DFT results

triclinic Ta3Nb2TiC6 (space group P1), neutral C-site vacancy (site 3 of 6), 24-atom cell, μi = μi(pure element) | DFT-r2SCAN | E_form 0.7 eV
trigonal HgZn2Se2Te (space group P3m1), neutral Se-on-Hg antisite defect, 24-atom cell, μi = μi(pure element) | N12 (remark: doubtful: it includes the strain energy of another functional's geometry) | E_form 1.7 eV
orthorhombic Pd11Au4In9 (space group Cmmm), neutral In-site vacancy (10-fold site), 48-atom cell, μi = μi(pure element) | DFT-r2SCAN | E_form 1.1 eV
K2NaAg3C6N6 (space group P-31m), neutral Ag interstitial, 54-atom cell, from the pure elements | DFT-PBEsol | E_form 1.8 eV
TaNbAgS4, neutral Ta-site vacancy in a sheet, 28-atom cell, μi = μi(pure element) | DFT-HSE06 (remark: doubtful: it includes the strain energy of another functional's geometry) | E_form 5.5 eV
Mg7Zn (space group P3m1), neutral Zn vacancy, 72-atom cell, Mg-rich | SevenNet-l3i5 (machine-learned potential) | E_form 0.7 eV
Y3Zn (space group P4/mmm), neutral Zn interstitial, 32-atom cell, Y-rich | DFT-HSE06 (remark: doubtful: it includes the strain energy of another functional's geometry) | E_form 1.2 eV
tetragonal ScHf3Ir12 (space group P4/mmm), neutral interstitial H, 32-atom cell, μi = μi(pure element) | MACE-MPA-0 (machine-learned potential) | E_form 0.1 eV
CdHgTe2 (space group P3121), neutral Cu interstitial, 36-atom cell, from the pure elements | DFT-r2SCAN | E_form 1.3 eV
trigonal ordered Pb2SnSe2.5Te0.5 (space group P3m1), neutral Se-on-Sn antisite defect (site 2 of 2), 36-atom cell, μi = μi(pure element) | DFT (LDA) (remark: doubtful: it includes the strain energy of another functional's geometry) | E_form 1.6 eV
Ag2Cu3NiSn2 (space group Pm), neutral Ag vacancy (next to 2 Ag, 4 Cu, 2 Ni and 4 Sn), 32-atom cell, from the pure elements | SOGGA (remark: doubtful: it includes the strain energy of another functional's geometry) | E_form 0.7 eV
orthorhombic Zr3AlC (space group Cmcm), neutral C-site vacancy, 30-atom cell, μi = μi(pure element) | DFT-PBEsol | E_form 2.6 eV